First-principles data

At the DFT (r2SCAN) level, Ti4PtNi3Si4 (space group Pm) ((001) biaxial strain, ε = -1.2%) shows an E_strained − E_unstrained of 4.434 meV per atom and an average in-plane normal stress (+ tensile, − compressive) of -4.452 GPa.